Relaxed structures from a DFT study of Pt at the Σ5 (210)[001] symmetric tilt grain boundary in fcc Rh

They can include metastable forms and reference structures, such as a clean host or a free molecule. Learned potentials proposed many of the starting structures, and made any amorphous part.

A periodic cell (PtRh149), relaxed in r2SCAN with the first 25 atoms held:
150
Lattice="9.5015 -4.2492 0 0 8.4984 0 0 0 26.248" pbc="T T T"
Rh 6.651 -1.635 1.146
Rh 0.95 2.614 1.146
Rh 4.751 2.614 1.146
Rh 8.551 2.614 1.146
Rh 2.85 6.863 1.146
Rh 8.551 -3.368 1.787
Rh 2.85 0.881 1.787
Rh 6.651 0.881 1.787
Rh 0.95 5.13 1.787
Rh 4.751 5.13 1.787
Rh 8.551 -3.421 24.378
Rh 2.85 0.828 24.378
Rh 6.651 0.828 24.378
Rh 0.95 5.077 24.378
Rh 4.751 5.077 24.378
Rh 6.651 -1.704 25.025
Rh 0.95 2.545 25.025
Rh 4.751 2.545 25.025
Rh 8.551 2.545 25.025
Rh 2.85 6.794 25.025
Rh 0.95 0.021 26.214
Rh 4.751 0.021 26.214
Rh 8.551 0.021 26.214
Rh 2.85 4.27 26.214
Rh 6.651 4.27 26.214
Rh 4.751 -0.818 2.692
Rh 8.552 -0.818 2.692
Rh 2.851 3.431 2.693
Rh 6.651 3.431 2.693
Rh 0.95 7.681 2.692
Rh 6.651 -2.54 3.577
Rh 0.95 1.709 3.577
Rh 4.75 1.709 3.577
Rh 8.551 1.709 3.577
Rh 2.85 5.958 3.577
Rh 2.85 0.025 4.377
Rh 6.651 0.025 4.377
Rh 0.95 4.274 4.377
Rh 4.75 4.274 4.377
Rh 8.551 4.274 4.377
Rh 4.75 -1.68 5.246
Rh 8.551 -1.68 5.246
Rh 2.85 2.569 5.246
Rh 6.65 2.569 5.246
Rh 0.949 6.819 5.246
Rh 0.95 0.874 6.125
Rh 4.751 0.874 6.124
Rh 8.552 0.874 6.123
Rh 2.85 5.124 6.123
Rh 6.651 5.124 6.124
Rh 2.851 -0.815 6.911
Rh 6.651 -0.815 6.912
Rh 0.95 3.434 6.912
Rh 4.75 3.435 6.912
Rh 8.551 3.435 6.911
Rh 8.552 -2.513 7.793
Rh 2.851 1.737 7.794
Rh 6.65 1.737 7.794
Rh 0.95 5.986 7.794
Rh 4.753 5.987 7.794
Rh 0.95 0.033 8.661
Rh 4.751 0.032 8.661
Rh 8.551 0.034 8.66
Rh 2.851 4.283 8.66
Rh 6.651 4.282 8.661
Rh 6.654 -1.65 9.461
Rh 0.95 2.597 9.46
Rh 4.748 2.599 9.462
Rh 8.55 2.599 9.457
Rh 2.851 6.848 9.457
Rh 8.549 -3.378 10.346
Rh 2.852 0.871 10.347
Rh 6.648 0.872 10.345
Rh 0.95 5.13 10.337
Rh 4.753 5.122 10.345
Rh 8.542 -0.832 11.239
Rh 2.86 3.417 11.239
Rh 4.749 -0.831 11.254
Rh 6.653 3.418 11.254
Rh 0.95 7.671 11.252
Rh 6.649 -2.551 11.9
Rh 0.95 1.687 11.896
Rh 4.753 1.698 11.9
Rh 8.544 1.706 11.899
Rh 2.858 5.955 11.899
Rh 2.854 -0.014 13.088
Rh 6.644 -0.016 13.088
Pt 0.951 4.235 13.084
Rh 4.761 4.233 13.088
Rh 8.551 4.235 13.088
Rh 6.65 -2.601 14.27
Rh 0.95 1.641 14.271
Rh 4.751 1.648 14.27
Rh 8.543 1.658 14.271
Rh 2.858 5.907 14.271
Rh 4.75 -0.873 14.91
Rh 8.543 -0.873 14.924
Rh 2.86 3.376 14.924
Rh 6.654 3.376 14.91
Rh 0.951 7.63 14.912
Rh 8.55 -3.423 15.819
Rh 2.852 0.827 15.819
Rh 6.649 0.828 15.82
Rh 0.95 5.086 15.83
Rh 4.753 5.077 15.82
Rh 6.654 -1.698 16.703
Rh 0.95 2.549 16.704
Rh 4.748 2.551 16.703
Rh 8.55 2.551 16.708
Rh 2.851 6.8 16.708
Rh 0.951 -0.016 17.504
Rh 4.751 -0.017 17.504
Rh 8.551 -0.015 17.505
Rh 2.851 4.234 17.505
Rh 6.651 4.233 17.504
Rh 8.552 -2.563 18.373
Rh 2.85 1.687 18.373
Rh 6.65 1.687 18.372
Rh 0.95 5.936 18.373
Rh 4.752 5.936 18.372
Rh 2.851 -0.868 19.254
Rh 6.651 -0.868 19.253
Rh 0.95 3.381 19.253
Rh 4.751 3.382 19.253
Rh 8.551 3.382 19.254
Rh 0.951 0.819 20.038
Rh 4.751 0.819 20.038
Rh 8.552 0.819 20.04
Rh 2.85 5.069 20.039
Rh 6.651 5.069 20.038
Rh 4.751 -1.733 20.922
Rh 8.552 -1.733 20.922
Rh 2.851 2.516 20.922
Rh 6.651 2.516 20.922
Rh 0.951 6.765 20.921
Rh 2.85 -0.032 21.79
Rh 6.651 -0.031 21.79
Rh 0.95 4.218 21.79
Rh 4.75 4.218 21.79
Rh 8.552 4.218 21.79
Rh 6.652 -2.598 22.585
Rh 0.951 1.651 22.586
Rh 4.751 1.651 22.585
Rh 8.552 1.652 22.586
Rh 2.851 5.901 22.586
Rh 4.751 -0.872 23.475
Rh 8.552 -0.872 23.475
Rh 2.851 3.377 23.475
Rh 6.651 3.377 23.475
Rh 0.951 7.627 23.476

A periodic cell (PtRh149), relaxed in r2SCAN with the first 25 atoms held:
150
Lattice="9.5015 -4.2492 0 0 8.4984 0 0 0 26.248" pbc="T T T"
Rh 6.651 -1.635 1.146
Rh 0.95 2.614 1.146
Rh 4.751 2.614 1.146
Rh 8.551 2.614 1.146
Rh 2.85 6.863 1.146
Rh 8.551 -3.368 1.787
Rh 2.85 0.881 1.787
Rh 6.651 0.881 1.787
Rh 0.95 5.13 1.787
Rh 4.751 5.13 1.787
Rh 8.551 -3.421 24.378
Rh 2.85 0.828 24.378
Rh 6.651 0.828 24.378
Rh 0.95 5.077 24.378
Rh 4.751 5.077 24.378
Rh 6.651 -1.704 25.025
Rh 0.95 2.545 25.025
Rh 4.751 2.545 25.025
Rh 8.551 2.545 25.025
Rh 2.85 6.794 25.025
Rh 0.95 0.021 26.214
Rh 4.751 0.021 26.214
Rh 8.551 0.021 26.214
Rh 2.85 4.27 26.214
Rh 6.651 4.27 26.214
Rh 4.751 -0.816 2.692
Rh 8.551 -0.817 2.692
Rh 2.851 3.433 2.692
Rh 6.651 3.433 2.692
Rh 0.95 7.682 2.692
Rh 6.65 -2.538 3.577
Rh 0.95 1.711 3.577
Rh 4.75 1.711 3.577
Rh 8.551 1.71 3.579
Rh 2.85 5.96 3.577
Rh 2.85 0.028 4.377
Rh 6.65 0.028 4.375
Rh 0.95 4.277 4.375
Rh 4.75 4.277 4.377
Rh 8.551 4.278 4.376
Rh 4.75 -1.675 5.245
Rh 8.551 -1.676 5.246
Rh 2.85 2.574 5.245
Rh 6.649 2.574 5.244
Rh 0.95 6.824 5.244
Rh 0.951 0.88 6.125
Rh 4.75 0.881 6.126
Rh 8.551 0.88 6.122
Rh 2.852 5.13 6.126
Rh 6.651 5.129 6.125
Rh 2.85 -0.808 6.911
Rh 6.65 -0.809 6.91
Rh 0.95 3.44 6.91
Rh 4.75 3.441 6.911
Rh 8.551 3.442 6.908
Rh 8.552 -2.507 7.795
Rh 2.849 1.744 7.795
Rh 6.652 1.745 7.791
Rh 0.95 5.994 7.791
Rh 4.753 5.994 7.795
Rh 8.551 0.045 8.645
Rh 0.95 0.04 8.662
Rh 4.751 0.039 8.661
Rh 2.85 4.288 8.661
Rh 6.651 4.29 8.662
Rh 6.645 -1.647 9.457
Rh 0.955 2.603 9.457
Rh 4.753 2.602 9.459
Rh 8.551 2.609 9.455
Rh 2.848 6.851 9.459
Rh 2.856 0.877 10.344
Rh 6.647 0.891 10.343
Rh 0.953 5.14 10.343
Rh 4.744 5.126 10.344
Rh 8.55 -3.38 10.353
Rh 4.75 -0.821 11.255
Pt 8.551 -0.82 11.291
Rh 2.85 3.428 11.255
Rh 6.645 3.426 11.254
Rh 0.956 7.676 11.255
Rh 6.627 -2.556 11.906
Rh 0.974 1.693 11.906
Rh 4.749 1.711 11.903
Rh 8.551 1.747 11.912
Rh 2.852 5.96 11.903
Rh 2.849 -0.012 13.086
Rh 6.633 -0.011 13.116
Rh 0.97 4.238 13.116
Rh 4.754 4.237 13.086
Rh 8.553 4.23 13.093
Rh 6.652 -2.605 14.275
Rh 0.948 1.644 14.275
Rh 4.75 1.639 14.273
Rh 8.551 1.633 14.277
Rh 2.85 5.888 14.274
Rh 4.747 -0.88 14.913
Rh 8.552 -0.881 14.92
Rh 2.856 3.369 14.913
Rh 6.652 3.37 14.909
Rh 0.951 7.619 14.909
Rh 8.551 -3.43 15.819
Rh 2.85 0.821 15.821
Rh 6.649 0.82 15.823
Rh 0.951 5.069 15.823
Rh 4.751 5.07 15.821
Rh 6.651 -1.707 16.708
Rh 0.95 2.542 16.707
Rh 4.751 2.542 16.704
Rh 8.551 2.542 16.704
Rh 2.85 6.791 16.704
Rh 0.95 -0.024 17.503
Rh 4.75 -0.024 17.505
Rh 8.552 -0.023 17.506
Rh 2.852 4.226 17.504
Rh 6.652 4.225 17.503
Rh 8.551 -2.569 18.374
Rh 2.85 1.68 18.374
Rh 6.651 1.68 18.374
Rh 0.95 5.93 18.375
Rh 4.751 5.93 18.374
Rh 2.85 -0.874 19.253
Rh 6.651 -0.873 19.255
Rh 0.95 3.376 19.254
Rh 4.751 3.375 19.253
Rh 8.551 3.375 19.253
Rh 0.95 0.814 20.038
Rh 4.751 0.814 20.039
Rh 8.552 0.814 20.039
Rh 2.851 5.064 20.038
Rh 6.652 5.063 20.038
Rh 4.751 -1.737 20.922
Rh 8.552 -1.737 20.922
Rh 2.851 2.512 20.922
Rh 6.651 2.513 20.923
Rh 0.951 6.762 20.923
Rh 2.85 -0.034 21.79
Rh 6.651 -0.034 21.791
Rh 0.95 4.215 21.791
Rh 4.751 4.215 21.79
Rh 8.551 4.215 21.79
Rh 6.651 -2.6 22.585
Rh 0.951 1.649 22.585
Rh 4.751 1.649 22.586
Rh 8.552 1.65 22.586
Rh 2.851 5.899 22.586
Rh 4.751 -0.873 23.475
Rh 8.552 -0.873 23.475
Rh 2.851 3.376 23.475
Rh 6.651 3.376 23.475
Rh 0.951 7.626 23.475

A periodic cell (PtRh149), relaxed in r2SCAN with the first 25 atoms held:
150
Lattice="9.5015 -4.2492 0 0 8.4984 0 0 0 26.248" pbc="T T T"
Rh 6.651 -1.635 1.146
Rh 0.95 2.614 1.146
Rh 4.751 2.614 1.146
Rh 8.551 2.614 1.146
Rh 2.85 6.863 1.146
Rh 8.551 -3.368 1.787
Rh 2.85 0.881 1.787
Rh 6.651 0.881 1.787
Rh 0.95 5.13 1.787
Rh 4.751 5.13 1.787
Rh 8.551 -3.421 24.378
Rh 2.85 0.828 24.378
Rh 6.651 0.828 24.378
Rh 0.95 5.077 24.378
Rh 4.751 5.077 24.378
Rh 6.651 -1.704 25.025
Rh 0.95 2.545 25.025
Rh 4.751 2.545 25.025
Rh 8.551 2.545 25.025
Rh 2.85 6.794 25.025
Rh 0.95 0.021 26.214
Rh 4.751 0.021 26.214
Rh 8.551 0.021 26.214
Rh 2.85 4.27 26.214
Rh 6.651 4.27 26.214
Rh 4.751 -0.818 2.692
Rh 8.551 -0.819 2.692
Rh 2.851 3.431 2.692
Rh 6.651 3.431 2.692
Rh 0.95 7.68 2.692
Rh 6.651 -2.541 3.577
Rh 0.95 1.708 3.577
Rh 4.75 1.708 3.577
Rh 8.551 1.708 3.577
Rh 2.85 5.957 3.577
Rh 2.85 0.024 4.377
Rh 6.65 0.024 4.377
Rh 0.95 4.273 4.377
Rh 4.75 4.273 4.377
Rh 8.551 4.274 4.377
Rh 4.75 -1.681 5.246
Rh 8.551 -1.681 5.245
Rh 2.85 2.568 5.246
Rh 6.65 2.568 5.245
Rh 0.949 6.818 5.245
Rh 0.95 0.873 6.125
Rh 4.751 0.873 6.125
Rh 8.552 0.873 6.124
Rh 2.851 5.122 6.125
Rh 6.651 5.122 6.125
Rh 2.85 -0.817 6.912
Rh 6.651 -0.817 6.91
Rh 0.95 3.433 6.91
Rh 4.751 3.432 6.912
Rh 8.551 3.432 6.912
Rh 8.552 -2.515 7.793
Rh 2.851 1.735 7.793
Rh 6.651 1.735 7.792
Rh 0.951 5.984 7.792
Rh 4.751 5.984 7.793
Rh 0.95 0.03 8.662
Rh 4.75 0.03 8.661
Rh 8.552 0.031 8.659
Rh 2.852 4.279 8.661
Rh 6.651 4.279 8.662
Rh 6.651 -1.654 9.457
Rh 0.95 2.595 9.457
Rh 4.751 2.595 9.46
Rh 8.551 2.596 9.459
Rh 2.85 6.845 9.46
Rh 8.551 -3.38 10.348
Rh 2.85 0.87 10.346
Rh 6.649 0.87 10.343
Rh 0.951 5.119 10.343
Rh 4.751 5.12 10.346
Rh 8.551 -0.834 11.245
Rh 4.746 -0.833 11.251
Rh 2.855 3.416 11.251
Rh 6.651 3.418 11.254
Rh 0.95 7.667 11.254
Rh 6.652 -2.548 11.896
Rh 0.949 1.701 11.896
Rh 4.751 1.694 11.897
Rh 8.551 1.689 11.89
Rh 2.85 5.944 11.897
Rh 2.852 -0.016 13.09
Rh 6.635 -0.002 13.06
Rh 0.969 4.247 13.059
Rh 4.752 4.233 13.091
Rh 8.553 4.223 13.085
Rh 6.629 -2.614 14.264
Rh 0.972 1.635 14.264
Rh 4.747 1.655 14.269
Rh 8.551 1.692 14.259
Rh 2.853 5.904 14.269
Rh 4.753 -0.869 14.908
Pt 8.552 -0.869 14.87
Rh 2.849 3.38 14.908
Rh 6.645 3.379 14.911
Rh 0.958 7.628 14.911
Rh 8.551 -3.431 15.814
Rh 2.856 0.826 15.822
Rh 6.648 0.841 15.823
Rh 0.952 5.09 15.823
Rh 4.744 5.075 15.822
Rh 6.645 -1.701 16.706
Rh 0.955 2.548 16.706
Rh 4.753 2.549 16.705
Rh 8.551 2.555 16.71
Rh 2.848 6.798 16.705
Rh 0.951 -0.014 17.504
Rh 4.752 -0.015 17.504
Rh 8.552 -0.01 17.519
Rh 2.85 4.234 17.504
Rh 6.651 4.235 17.504
Rh 8.551 -2.562 18.371
Rh 2.848 1.689 18.371
Rh 6.651 1.69 18.376
Rh 0.949 5.939 18.376
Rh 4.752 5.939 18.371
Rh 2.851 -0.866 19.254
Rh 6.65 -0.866 19.254
Rh 0.951 3.383 19.254
Rh 4.75 3.384 19.254
Rh 8.551 3.385 19.257
Rh 0.951 0.821 20.039
Rh 4.75 0.822 20.037
Rh 8.552 0.822 20.041
Rh 2.852 5.071 20.037
Rh 6.651 5.07 20.039
Rh 4.751 -1.731 20.922
Rh 8.552 -1.733 20.922
Rh 2.851 2.518 20.922
Rh 6.65 2.518 20.923
Rh 0.952 6.767 20.923
Rh 2.85 -0.03 21.791
Rh 6.651 -0.031 21.792
Rh 0.95 4.218 21.792
Rh 4.751 4.219 21.791
Rh 8.551 4.219 21.791
Rh 6.651 -2.597 22.585
Rh 0.951 1.652 22.586
Rh 4.751 1.652 22.586
Rh 8.552 1.651 22.584
Rh 2.851 5.901 22.586
Rh 4.751 -0.871 23.476
Rh 8.552 -0.872 23.476
Rh 2.851 3.378 23.475
Rh 6.652 3.378 23.476
Rh 0.95 7.627 23.476

A periodic cell (PtRh149), relaxed in r2SCAN with the first 25 atoms held:
150
Lattice="9.5015 -4.2492 0 0 8.4984 0 0 0 26.248" pbc="T T T"
Rh 6.651 -1.635 1.146
Rh 0.95 2.614 1.146
Rh 4.751 2.614 1.146
Rh 8.551 2.614 1.146
Rh 2.85 6.863 1.146
Rh 8.551 -3.368 1.787
Rh 2.85 0.881 1.787
Rh 6.651 0.881 1.787
Rh 0.95 5.13 1.787
Rh 4.751 5.13 1.787
Rh 8.551 -3.421 24.378
Rh 2.85 0.828 24.378
Rh 6.651 0.828 24.378
Rh 0.95 5.077 24.378
Rh 4.751 5.077 24.378
Rh 6.651 -1.704 25.025
Rh 0.95 2.545 25.025
Rh 4.751 2.545 25.025
Rh 8.551 2.545 25.025
Rh 2.85 6.794 25.025
Rh 0.95 0.021 26.214
Rh 4.751 0.021 26.214
Rh 8.551 0.021 26.214
Rh 2.85 4.27 26.214
Rh 6.651 4.27 26.214
Rh 4.751 -0.816 2.692
Rh 8.552 -0.817 2.691
Rh 2.85 3.433 2.691
Rh 6.651 3.433 2.692
Rh 0.95 7.682 2.692
Rh 6.65 -2.537 3.577
Rh 0.95 1.711 3.577
Rh 4.751 1.712 3.577
Rh 8.551 1.712 3.577
Rh 2.851 5.961 3.577
Rh 2.85 0.028 4.377
Rh 6.649 0.029 4.378
Rh 0.95 4.278 4.376
Rh 4.751 4.278 4.378
Rh 8.551 4.277 4.377
Rh 4.75 -1.675 5.245
Rh 8.549 -1.675 5.244
Rh 2.851 2.575 5.244
Rh 6.65 2.574 5.245
Rh 0.949 6.824 5.245
Rh 0.95 0.879 6.125
Rh 4.75 0.881 6.127
Rh 8.551 0.882 6.123
Rh 2.851 5.131 6.123
Rh 6.652 5.13 6.127
Rh 2.852 -0.81 6.911
Rh 6.648 -0.809 6.912
Rh 0.95 3.447 6.896
Rh 4.753 3.44 6.912
Rh 8.55 3.439 6.911
Rh 8.538 -2.511 7.785
Rh 2.864 1.738 7.785
Rh 6.652 1.742 7.796
Rh 0.951 5.995 7.796
Rh 4.751 5.991 7.797
Rh 0.95 0.026 8.66
Rh 4.752 0.04 8.666
Rh 8.537 0.053 8.659
Rh 2.865 4.302 8.659
Rh 6.65 4.289 8.666
Rh 6.651 -1.643 9.463
Pt 0.95 2.607 9.463
Rh 4.751 2.606 9.463
Rh 8.549 2.606 9.463
Rh 2.853 6.856 9.462
Rh 8.541 -3.379 10.363
Rh 2.86 0.87 10.362
Rh 6.649 0.881 10.353
Rh 0.95 5.148 10.358
Rh 4.751 5.131 10.353
Rh 4.75 -0.817 11.258
Rh 8.543 -0.818 11.278
Rh 2.859 3.431 11.278
Rh 6.652 3.432 11.258
Rh 0.95 7.674 11.262
Rh 6.646 -2.536 11.907
Rh 0.95 1.708 11.922
Rh 4.756 1.713 11.907
Rh 8.547 1.713 11.905
Rh 2.854 5.963 11.906
Rh 2.853 -0.019 13.099
Rh 6.655 -0.014 13.091
Rh 0.951 4.242 13.102
Rh 4.75 4.235 13.091
Rh 8.551 4.23 13.099
Rh 6.651 -2.609 14.275
Rh 0.949 1.637 14.281
Rh 4.75 1.64 14.275
Rh 8.552 1.642 14.275
Rh 2.849 5.891 14.275
Rh 4.753 -0.878 14.911
Rh 8.553 -0.878 14.91
Rh 2.851 3.371 14.91
Rh 6.651 3.371 14.912
Rh 0.951 7.619 14.914
Rh 8.55 -3.43 15.822
Rh 2.852 0.82 15.822
Rh 6.651 0.821 15.82
Rh 0.95 5.069 15.821
Rh 4.75 5.07 15.82
Rh 6.651 -1.707 16.706
Rh 0.95 2.543 16.707
Rh 4.751 2.543 16.706
Rh 8.551 2.542 16.706
Rh 2.85 6.792 16.706
Rh 0.951 -0.023 17.505
Rh 4.752 -0.023 17.504
Rh 8.552 -0.023 17.504
Rh 2.851 4.226 17.504
Rh 6.651 4.226 17.504
Rh 8.551 -2.568 18.374
Rh 2.85 1.681 18.374
Rh 6.651 1.681 18.374
Rh 0.95 5.93 18.374
Rh 4.751 5.93 18.374
Rh 2.85 -0.873 19.254
Rh 6.651 -0.873 19.253
Rh 0.95 3.376 19.255
Rh 4.75 3.376 19.253
Rh 8.551 3.376 19.254
Rh 0.95 0.815 20.039
Rh 4.751 0.815 20.038
Rh 8.552 0.815 20.039
Rh 2.851 5.064 20.039
Rh 6.651 5.064 20.038
Rh 4.751 -1.737 20.922
Rh 8.552 -1.737 20.922
Rh 2.851 2.513 20.922
Rh 6.651 2.513 20.922
Rh 0.951 6.762 20.922
Rh 2.85 -0.034 21.79
Rh 6.651 -0.034 21.79
Rh 0.95 4.215 21.791
Rh 4.751 4.215 21.79
Rh 8.551 4.215 21.79
Rh 6.651 -2.6 22.585
Rh 0.951 1.65 22.586
Rh 4.751 1.649 22.585
Rh 8.552 1.65 22.586
Rh 2.851 5.899 22.586
Rh 4.751 -0.873 23.475
Rh 8.552 -0.873 23.475
Rh 2.851 3.376 23.475
Rh 6.651 3.376 23.475
Rh 0.95 7.626 23.475

A periodic cell (PtRh149), relaxed in r2SCAN with the first 25 atoms held:
150
Lattice="9.5015 -4.2492 0 0 8.4984 0 0 0 26.248" pbc="T T T"
Rh 6.651 -1.635 1.146
Rh 0.95 2.614 1.146
Rh 4.751 2.614 1.146
Rh 8.551 2.614 1.146
Rh 2.85 6.863 1.146
Rh 8.551 -3.368 1.787
Rh 2.85 0.881 1.787
Rh 6.651 0.881 1.787
Rh 0.95 5.13 1.787
Rh 4.751 5.13 1.787
Rh 8.551 -3.421 24.378
Rh 2.85 0.828 24.378
Rh 6.651 0.828 24.378
Rh 0.95 5.077 24.378
Rh 4.751 5.077 24.378
Rh 6.651 -1.704 25.025
Rh 0.95 2.545 25.025
Rh 4.751 2.545 25.025
Rh 8.551 2.545 25.025
Rh 2.85 6.794 25.025
Rh 0.95 0.021 26.214
Rh 4.751 0.021 26.214
Rh 8.551 0.021 26.214
Rh 2.85 4.27 26.214
Rh 6.651 4.27 26.214
Rh 4.751 -0.818 2.692
Rh 8.551 -0.818 2.692
Rh 2.851 3.431 2.692
Rh 6.651 3.431 2.692
Rh 0.95 7.68 2.692
Rh 6.651 -2.541 3.577
Rh 0.95 1.708 3.577
Rh 4.751 1.708 3.577
Rh 8.551 1.708 3.577
Rh 2.85 5.958 3.577
Rh 2.85 0.024 4.377
Rh 6.651 0.024 4.377
Rh 0.95 4.273 4.376
Rh 4.75 4.273 4.377
Rh 8.551 4.273 4.377
Rh 4.75 -1.681 5.245
Rh 8.551 -1.681 5.245
Rh 2.85 2.568 5.245
Rh 6.65 2.568 5.245
Rh 0.949 6.818 5.245
Rh 0.95 0.873 6.124
Rh 4.751 0.873 6.124
Rh 8.552 0.873 6.124
Rh 2.851 5.122 6.124
Rh 6.651 5.122 6.124
Rh 2.85 -0.817 6.911
Rh 6.651 -0.817 6.911
Rh 0.95 3.433 6.91
Rh 4.75 3.432 6.911
Rh 8.551 3.432 6.911
Rh 8.552 -2.514 7.792
Rh 2.851 1.735 7.792
Rh 6.652 1.735 7.793
Rh 0.951 5.984 7.793
Rh 4.751 5.984 7.793
Rh 0.95 0.031 8.661
Rh 4.751 0.03 8.661
Rh 8.552 0.03 8.661
Rh 2.851 4.28 8.661
Rh 6.651 4.279 8.661
Rh 6.651 -1.654 9.458
Rh 0.95 2.596 9.457
Rh 4.751 2.596 9.458
Rh 8.551 2.595 9.458
Rh 2.851 6.845 9.458
Rh 8.55 -3.38 10.344
Rh 2.852 0.869 10.344
Rh 6.651 0.87 10.345
Rh 0.95 5.119 10.345
Rh 4.75 5.119 10.345
Rh 4.752 -0.832 11.252
Rh 8.552 -0.832 11.254
Rh 2.85 3.417 11.254
Rh 6.65 3.417 11.252
Rh 0.95 7.666 11.25
Rh 6.651 -2.553 11.895
Rh 0.95 1.694 11.889
Rh 4.751 1.697 11.895
Rh 8.552 1.697 11.895
Rh 2.85 5.946 11.895
Rh 2.854 -0.019 13.079
Rh 6.655 -0.015 13.086
Rh 0.952 4.243 13.074
Rh 4.75 4.234 13.086
Rh 8.55 4.23 13.079
Rh 0.949 1.652 14.249
Rh 6.646 -2.592 14.263
Rh 4.755 1.657 14.263
Rh 8.547 1.658 14.265
Rh 2.853 5.907 14.265
Rh 4.751 -0.864 14.906
Rh 8.544 -0.864 14.886
Rh 2.86 3.385 14.886
Rh 6.652 3.385 14.906
Rh 0.951 7.629 14.903
Rh 8.541 -3.429 15.804
Rh 2.86 0.82 15.804
Rh 6.65 0.832 15.813
Rh 0.95 5.1 15.808
Rh 4.751 5.082 15.813
Rh 6.651 -1.695 16.701
Pt 0.95 2.555 16.702
Rh 4.75 2.554 16.701
Rh 8.548 2.554 16.702
Rh 2.853 6.803 16.702
Rh 0.95 -0.028 17.506
Rh 4.753 -0.014 17.5
Rh 8.537 -0.001 17.506
Rh 2.866 4.249 17.506
Rh 6.65 4.236 17.5
Rh 8.538 -2.565 18.381
Rh 2.864 1.684 18.381
Rh 6.651 1.688 18.37
Rh 0.95 5.941 18.371
Rh 4.75 5.938 18.37
Rh 2.852 -0.866 19.254
Rh 6.648 -0.865 19.253
Rh 0.95 3.391 19.269
Rh 4.753 3.384 19.253
Rh 8.55 3.383 19.254
Rh 0.951 0.821 20.038
Rh 4.75 0.823 20.037
Rh 8.551 0.824 20.04
Rh 2.852 5.073 20.04
Rh 6.652 5.072 20.036
Rh 4.751 -1.731 20.922
Rh 8.55 -1.73 20.924
Rh 2.852 2.519 20.924
Rh 6.651 2.518 20.922
Rh 0.95 6.768 20.922
Rh 2.85 -0.03 21.791
Rh 6.65 -0.029 21.79
Rh 0.95 4.22 21.791
Rh 4.752 4.22 21.79
Rh 8.551 4.219 21.791
Rh 6.651 -2.596 22.586
Rh 0.95 1.652 22.586
Rh 4.751 1.653 22.586
Rh 8.551 1.653 22.586
Rh 2.851 5.902 22.586
Rh 4.751 -0.871 23.476
Rh 8.552 -0.871 23.477
Rh 2.851 3.378 23.477
Rh 6.651 3.379 23.475
Rh 0.95 7.628 23.476
